Computed values

[PET-OMat-S (machine-learned potential)] Ag3Au3In2 (space group Pmm2) (remark: doubtful: it relaxed to a cell whose proportions differ from the given one's by over 8%): formation energy per atom = -0.02 eV atom⁻¹
[MACE-MPA-0 (machine-learned potential)] BiSbIBr5, two-dimensional crystal: formation energy per atom = -0.84 eV atom⁻¹
[LDA] SnHfSiO6 (space group P2) (remark: doubtful: it includes the strain energy of another functional's geometry): formation energy per atom = -2.64 eV atom⁻¹
[PBEsol] HgZnSnSe3S (space group P1): formation energy per atom = -0.40 eV atom⁻¹